DFT results

formula	space group	case	functional	surface energy γ [J/m2]
alpha-RbAlF4	P4/mbm	(100) surface, 5.2 Å film	PBE	0.33